Simulation summary

Q: What does r2SCAN+SOC give for W$_2$Co$_3$Al intermetallic [Cmmm, orthorhombic]?
A: The D(E) averaged from about 0.2 eV below to about 0.2 eV above E$_F$ is 0.631 states/eV per atom.

Task: estimate the DFT (LDA) result for KPbIrH$_6$ (potassium lead iridium hydride) [F$\bar{4}$3m, cubic].
Answer: mean atomic volume 11.9 Å³/atom

Task: estimate the hybrid DFT (HSE06) result for Ru$_2$As$_3$Bi [Pm, monoclinic].
Answer: calculated VBM–CBM gap 0.43 eV

Task: estimate the optB88-vdW result for CuAuAgIn$_2$ intermetallic [P3m1, trigonal].
Answer: calculated VBM–CBM gap 0.00 eV

Task: estimate the hybrid DFT (HSE06) result for CaCdYZn intermetallic [P4mm, tetragonal].
Answer: calculated VBM–CBM gap 0.00 eV

Q: What does DFT (r2SCAN) give for Cs$_2$NaInI$_4$ (cesium sodium indium iodide) [P2/m, monoclinic]?
A: The ⟨d⟩ from the Cs site to its 6 NNs is 3.836 Å.

Q: What does DFT-PBEsol give for CdSnS$_2$ (cadmium tin sulfide) [R$\bar{3}$m, rhombohedral] (remark: without LO-TO splitting)?
A: The highest-frequency Γ mode without LO–TO splitting is 244 cm⁻¹.

Q: What does PET-OMAD-S (machine-learned potential) give for B3P2Sb [Imm2]?
A: The Debye temperature from elastic constants is 667.1 K.